Calculated properties

harmonic transition-state theory on RPBE//rev-vdW-DF2 gives the reaction (CH3)2NNH2* → CH3N(CH2)NH2* + H* on Mo(110) precovered with 4.5 N(CH3)2 per nm² (1.12 nm² cell) (remark: the layer rearranges into a higher form than its reference, and a lower one may exist; the barrier may be too high, as the path starts above the reactants' lowest state; may be too fast, as any rise to the separated fragments isn't counted; the reactant is unbound in this method, so this means little) a log₁₀ of the forward rate constant kf (s⁻¹) at 200 °C of 0.6, a log₁₀ of the forward rate constant kf (s⁻¹) at 300 °C of 2.6 and a log₁₀ of the forward rate constant kf (s⁻¹) at 400 °C of 4.1.
r2SCAN ΔSCF predicts that the Si–Sb complex (Si_Ge–Sb_Ge) in tetragonal germanium oxide (charge +1, atom: Sb with 6 O at 1.95 to 1.96 Å, part of the defect) (remark: such values missed their lab check, which had only other elements) has a ΔEB(Sb 3d) relative to Sb_Ge (q = +1) of 0.02 eV, an initial-state Sb 3d binding-energy shift with respect to the Sb_Ge defect with charge +1 of 0.02 eV and a final-state screening term in ΔEB(Sb 3d) relative to Sb_Ge(q = +1) of 0.00 eV.
LAK on r2SCAN geometries predicts that a Zn atom (bonded to 3 O and 1 H; to 4 O without the defect; 2.12 Å from the defect) at an O vacancy holding one H (charge +1; as H on metal; the missing O was bonded to 1 Ga and 2 Zn; nearest metals Ga at 1.7 Å, Zn at 1.9 Å, Zn at 2.1 Å, Ga at 3.2 Å and Zn at 3.2 Å) in a-Ga-Zn-O (cation ratio Ga:Zn = 1:5) (remark: such values missed their lab check; a learned potential made the glass) has a ⁶⁷Zn quadrupolar coupling constant C_Q of 44.0 MHz.
G0W0@ωB97X-D3(BJ)//ωB97X-D3(BJ) gives gaseous Ga(hfac) (name: (hexafluoroacetylacetonato)gallium) (remark: not checked against measurements) a binding energy of occupied level 8 counted down from the HOMO, degenerate levels counted once of 15.6 eV, a binding energy of occupied level 9 counted down from the HOMO, degenerate levels counted once of 16.2 eV, a binding energy of occupied level 10 counted down from the HOMO, degenerate levels counted once of 16.2 eV, a binding energy of occupied level 11 counted down from the HOMO, degenerate levels counted once of 17.0 eV, a binding energy of occupied level 12 counted down from the HOMO, degenerate levels counted once of 17.1 eV and a binding energy of occupied level 13 counted down from the HOMO, degenerate levels counted once of 17.3 eV.
r2SCAN on HSE06 geometries gives the H–Ta complex (H_i–Ta_Hf) in polar orthorhombic hafnium dioxide [Pca21] (charge -3, spin 1/2, about C1 symmetry, nucleus: Hf with 8 O at 2.03 to 2.61 Å, 3.65 Å from the atom with the most spin) (remark: the electron may be partly the host's own) a N↑ − N↓ in the atom's Voronoi cell of 0.005 electrons.
HSE predicts that Cl on C's site next to P on Si's site in 4H-SiC [P63mc] (4H polytype, charge -1, spin 1/2, on the hexagonal site of C and the quasi-cubic site of Si, about C1 symmetry, nucleus: P with 3 C at 1.80 to 1.81 Å and 3 Si at 2.47 to 2.48 Å, part of the defect, 4.19 Å from the atom with the most spin) (remark: rough, as it's sensitive to the k-mesh; the isotropic part lacks core polarization) has an isotropic hfcc a(³¹P) of 1.45 MHz and a ³¹P anisotropic hyperfine coupling constant b (A∥ = a + 2b) of 1.63 MHz.
GGA-PBEsol gives the band of the O-H stretch of weakly hydrogen-bonded OH bonded to Si (the higher in wavenumber of 2 such; 3 modes per cell) at the reacting site before the step O-H* + HfCp2Cl2 → O-Hf(C5H5)2Cl* + HCl on hydroxylated α-cristobalite SiO2(101) (single silanols, 4.9 OH/nm²) (cell covering 1.6 square nanometres) an average bond length for the stretching mode of 0.979 Å.
TASK predicts that Al-site Zn near the a-Al2O3/a-InGa3Zn2O8 interface (4-coordinated site (all O) in amorphous Al2O3, 1.5 Å away from interface 1) (remark: one site in one model; one charge is only metastable; the glass itself may hold the carrier; the same calculation in HSE06 missed its lab check) has a 0/-1 CTL referenced to the VBM of amorphous InGa3Zn2O8 of -0.15 eV.
rev-vdW-DF2 + harmonic transition-state theory gives carbon ingress at the Si/Ti-terminated (210) face of TiSi (axes b < c < a, 1.0 C atoms/nm², from its most stable site up to 2.15 Å deep to that 2.15 to 4.3 Å deep) (remark: not checked against measurements; a host atom moved far off its site) a base-10 logarithm of the rate constant in s⁻¹ at 200 °C of -7.5, a base-10 logarithm of the rate constant in s⁻¹ at 300 °C of -4.0 and a base-10 logarithm of the rate constant in s⁻¹ at 400 °C of -1.5.
ωB97X-D3(BJ) gives the transition state of the gas-phase protolysis SnCl4 + HN(CH3)2 → Sn(N(CH3)2)Cl3 + HCl (singlet path) a Sn-Cl distance (breaking bond) of 3.49 Å, a Mayer bond order of the scissile tin–chlorine bond of 0.12, a H-N distance (breaking bond) of 1.47 Å, a Mayer bond order of the scissile hydrogen–nitrogen bond of 0.20, a Sn-N distance (forming bond) of 2.04 Å and a Mayer bond order (MBO) of the Sn–N bond being formed of 0.81.
r²SCAN gives a (1 1 0)-oriented CuAu surface [P4/mmm] (L10 ordered phase, 17.1-Å-thick slab, 1×1 in-plane cell, relaxed, cleavage between layers 1.42 Å apart, Au termination (other face Cu), first-layer Au atom) an outward displacement from the ideal bulk position of 0.04 Å, an in-plane displacement from the bulk position of 0.00 Å, a Bader charge of -0.24 e and a minimum Au-Cu distance of 2.668 Å.
LDA on r2SCAN+rVV10 geometries gives a shorted capacitor of tetragonal (P4mm) KNbO3 (001) between SrO-ended SrNbO3(001) electrodes (17 cation planes thick, ending in NbO2, cubic perovskite SrNbO3 strained to fit the film, started as one domain, polarity named as it started) (remark: the same calculation in HSE06 missed its lab check; the film split into two opposed domains, so its polarization and field are only means; sensitive to the k-mesh; carriers spilled into the film in r2SCAN+rVV10, so barriers and fields reflect a pinned band edge, not the interface; rough, as the potential in the film isn't linear) an electron Schottky barrier height with polarization pointing away from the interface of -0.52 eV, an electron barrier height for polarization directed toward the interface of -0.42 eV, a p-type Schottky barrier with polarisation pointing away from the interface of 2.02 eV and a hole barrier height for polarization directed toward the interface of 1.92 eV.
PBE0-D3(BJ)/SMD//B3LYP-D4 gives aqueous-phase Y–O bond scission by HF + H3O⁺ in the Y2O3 model cluster YCl2(H2O)-OY(OH)2(H2O) (with 3 extra waters treated explicitly, 1 mol L⁻¹ preassembled etchant, metal first coordinates the incoming group) (remark: this method missed its lab check; the metal has fewer neighbors than in many solids, so may react far more easily than its film; the metal may hold too few waters; ωB97M-V's barriers on metals are below measured ones; forms with a further bridge, which can be much lower, were left out) a Gibbs free energy of activation ΔG‡ at 25 °C for the greatest climb from the reactants or any previously reached minimum of 35.9 kJ/mol and a log10(k_Eyring/s⁻¹) per bond at 25 °C with 1 mol/L pre-associated etchant of 6.5.
r2SCAN with HSE06 band edges predicts that a S-for-O substitution (S_O) in lead zirconium oxide (PbZrO3) [Pbam] (on 4f with 2 zirconium neighbours averaging 2.05 Å, atoms exchanged with the pure elements) (remark: a lower state may be missing; not checked against measurements) has a defect formation energy at mid-gap of 3.22 eV and a ground-state defect charge for EF − EV = Eg/2 of 0.00 e.
r²SCAN gives the Si–Mn complex (Si_Ga–Mn_Ga) in hexagonal gallium(III) nitride (charge 0, Cs symmetry, local vibrational mode: the 5th highest of 8, mostly of atoms other than the defect's Si, in a phonon gap) (remark: its lab check passed, but had no case like this) an isotopic shift in harmonic frequency on replacing ¹⁴N with ¹⁵N at a site 1.74 Å from the defect's Si of -9.9 cm⁻¹.
r2SCAN+rVV10 gives a C atom (in C4H12NSi; bonded to 3 H and N; one of 2 alike) of reacted SiMe3(NMe2) (split into C4H12NSi (on Ta), CH2 (on Ta) and H (on Ta)) on bare θ-TaN(0001), ending in Ta (coverage 1.12 × 10¹⁴ cm⁻²) (remark: the surface is metastable, as it has a lower form; other products may be lower) a d_min(C–H) of 1.09 Å, a C-H bond length (max) of 1.10 Å, a C-N bond distance of 1.48 Å and a vertical position with respect to the top non-H surface atom prior to adsorption of 3.3 Å.
PBEsol ΔSCF on r2SCAN+rVV10 geometries gives an N atom (in a molecule with no bond to the surface; bonded to 2 H and N; accepting an H bond from O; one of 2 alike) of intact adsorbed N2H4 on (2×1)-reconstructed Si(100) surface with one Si–OH and one Si–H per dimer, all Si–OH on the same side of the row (coverage 0.85 × 10¹⁴ cm⁻²) (remark: not checked against measurements; the surface is metastable, as it has a lower form) a N 1s core-electron binding energy shift (ΔCEBE) relative to N bound to 2 H and N in an isolated N2H4 molecule of -0.43 eV.
r2SCAN ΔSCF on r2SCAN+rVV10 geometries predicts that a C atom (in C4H12N, which has no bond to the surface; bonded to 2 H and 2 C; one of 2 alike) of reacted BuNH2 (turned into C4H12N (with H from the slab, with no bond to the surface)) on fully oxygen-covered TiN(111), with the O adatoms extending the N sublattice and a third of them carrying H (coverage 1.08 × 10¹⁴ cm⁻²) (remark: not checked against measurements; an idealized termination; other products may be lower; the hole is probably overscreened in this small cell; a charge-transfer final state, so the main line may lie higher) has a core-level C 1s binding-energy shift (relative to C bonded to 2 H and 2 C in gaseous BuNH2, a mean over 2 such atoms, after adding the adsorbate-free surface's work function) of -0.36 eV and a final-state (screening) part of the C 1s shift (relative to C bonded to 2 H and 2 C in gaseous BuNH2, a mean over 2 such atoms, after adding the adsorbate-free surface's work function) of -1.35 eV.
optB88-vdW//rev-vdW-DF2 predicts that the reaction Ir(cod)(Cp)* + O* → Ir(cyclo[CCHCHCHCH])(cod)* + OH* on Ir(211) (cod: 1,5-cyclooctadiene) (remark: the same calculation in rev-vdW-DF2 missed its lab check; an adsorbate's ring lies on the surface, and has nearly left its metal; the barrier may be far too high, as the path may not begin at the reactant's lowest pose) has an Ea relative to separately adsorbed reactants of 1.68 eV.
RPBE on r2SCAN geometries predicts that solute Hf atoms in iridium dioxide (IrO2) [P42/mnm] (chemical-potential range limited by precipitation of the pure elements or by vacancies forming spontaneously, without other compounds as competing phases) (remark: the same calculation in r2SCAN missed its lab check; this route is in doubt) has a Q (V_Ir mechanism, equilibrium, Ir-rich, from the most stable site) of 6.26 eV and an equilibrium Ea for Ir-vacancy-assisted diffusion from the ground-state site, O-rich of 4.44 eV.
r2SCAN with semicore states predicts that an O atom (bonded to 4 In at 2.09 to 2.53 Å) in non-crystalline In–Ga–Zn oxide with [In]:[Ga]:[Zn] = 10:1:1 (sample 5, generated by quenching, no defect introduced) (remark: such values missed their lab check; a learned potential made the glass) has a NQCC C_Q for ¹⁷O of 2.80 MHz.
PBEsol ΔSCF on r2SCAN geometries predicts that the H–vacancy complex (H_i–Vac_Zr) in zircon-type ZrSiO4 (charge -1, atom: O with 1 H at 0.98 Å, 1 Si at 1.64 Å and 1 Zr at 2.31 Å, 1.0 Å from the defect) (remark: such values missed their lab check) has an O 1s core-level shift (CLS) referenced to the ideal bulk crystal of 1.22 eV.
r2SCAN on r2SCAN+rVV10 geometries predicts that an N atom (in C6H18N3Ti; bonded to 2 C and Ti, and to Co of the surface) of the adsorbed product of the step Ti(NMe2)4 → Ti(NMe2)3* + NMe2* on bare Co(0001) (coverage 1.19 per nm²) (remark: the product may have lower forms) has a ground-state Bader charge of N of -1.21 e, a q_Bader(N) with the core hole (hole charge included) of -1.19 e and a ΔN_Bader of the adsorbate (core-hole state minus ground state, overestimates charge transfer) of 0.68.
TASK predicts that V_C near the SiO2/4H-SiC(11-20) interface (in 4H-SiC, d = 0.7 Å from interface 1, site CN = 4 (Si)) (remark: one site in one model; the defect moves or rebonds away from this site; includes a wider rearrangement of the stack; not converged with the cell's size; the same calculation in HSE06 missed its lab check) has an effective U for charge state +1 of -0.60 eV.
HSE06 on r2SCAN geometries predicts that a Ga atom (bonded to 4 O; 2.90 Å from the defect) at interstitial H (charge -1; as H on metal; nearest metals Ga at 1.6 Å, Ga at 2.9 Å, In at 3.4 Å, In at 3.4 Å and Ga at 3.5 Å) in amorphous In-Ga oxide (In:Ga = 1:5) (remark: such values missed their lab check; a learned potential made the glass; usually not the lowest form at this charge) has a NQCC C_Q for Ga-71 of -17.5 MHz.
r²SCAN gives Os2Al3 [I4/mmm] (remark: not checked against measurements) a bulk Sharvin conductance per unit area in the [100] direction at room temperature of 0.534 ×10¹⁵ S/m².
PBE0-D3(BJ)//ωB97X-D3(BJ) predicts that the protonolysis reaction WBr5(g) + HCl(g) → WBr4Cl(g) + HBr(g) (remark: the same calculation in ωB97M-V missed its lab check on transition metals' reaction enthalpies; strong spin-orbit coupling is left out) has an enthalpy change of the reaction at 298 K of 1.7 kJ/mol.
HSE06 on r2SCAN geometries predicts that an In atom (bonded to 4 O and 1 H; to 5 O without the defect; 1.84 Å from the defect) at an O vacancy holding one H (charge +1; as H on metal; the missing O was bonded to 2 In and 1 Ga; nearest metals In at 1.9 Å, Ga at 2.0 Å, In at 2.5 Å, In at 3.4 Å and In at 3.4 Å) in a-In-Ga-O (cation ratio In:Ga = 2:1) (remark: such values missed their lab check, which had only other elements; a learned potential made the glass) has a C_Q(¹¹⁵In) of -293 MHz.
PBEsol ΔSCF on r2SCAN geometries gives a Ru atom (bonded to 1 Si at 2.50 Å and 11 Ru at 2.61 to 2.76 Å; bonded to the added Si; 2.1 Å into the electrode from the electrode's outer plane) at Si on Ru's site (in the electrode's outer plane) in a stack of amorphous SiO2 between Ru(0001) electrodes with 1.1 more O per nm² (remark: atoms' shifts narrowly missed their lab check; one small model of the interface) a defect-induced shift in the Ru 3d binding energy of the same atom of -0.22 eV, a Ru 3d core-level shift in the initial-state approximation, with respect to the same atom in the absence of the defect of -0.25 eV and a screening part of the defect-induced Ru 3d core-level shift (same atom, with vs. without the defect) of 0.03 eV.
transition-state theory on r2SCAN+rVV10 gives the reaction Ga-O + H2 → Ga-H + H-O of one molecule with one Ga-O bond in Ga2O3 with an amorphous structure (one bond chosen as representative, 1.92 Å long, coordination 5 O at the attacked Ga and 3 Ga at the leaving O, angles to the bond at that O 113° and 115°) (remark: not checked against measurements; a learned potential made the glass; the search is unsure in glasses with a metal; reducing the cations instead may be far more favourable; a higher saddle may lie on the way; no tunnelling or back reaction) a log10 of the reaction rate constant k in s⁻¹ at 400 °C, starting from the molecular precursor state beside the bond of 1.6, a common logarithm of the rate per bond in s⁻¹ at sorption equilibrium with 1 bar of gas at 400 °C of -10.1, a log10 of the reaction rate constant k in s⁻¹ at 900 °C, starting from the molecular precursor state beside the bond of 6.3 and a common logarithm of the rate per bond in s⁻¹ at sorption equilibrium with 1 bar of gas at 900 °C of -2.9.
rev-vdW-DF2 predicts that the transition state for diffusion of N into the Pt(111) surface (the most weakly bound atom of an adsorbed layer of 10.6 N atoms/nm² (5 per cell), with the others left on the surface, between its most stable site up to 2.15 Å deep and that 2.15 to 4.3 Å deep) has a lower of the two N vibrational frequencies perpendicular to the path (host atoms fixed) of 426 cm⁻¹ and a N vib. freq. (fixed host, higher of 2 modes ⊥ to path) of 548 cm⁻¹.
r2SCAN on HSE06 geometries gives the Y–F complex (Y_Hf–F_O) in hafnon (hafnium orthosilicate) (charge -1, spin 1/2, about Cs symmetry, nucleus: F with 1 Si at 1.95 Å, 1 Hf at 2.34 Å and 1 Y at 2.34 Å, part of the defect, 1.95 Å from the atom with the most spin) (remark: this charge is never the stable one; in a test radical the isotropic part was over 25% off the all-electron value) an isotropic ¹⁹F hyperfine coupling constant of -6.13 MHz and an anisotropic ¹⁹F hyperfine constant b (A∥ = a + 2b) of 1.39 MHz.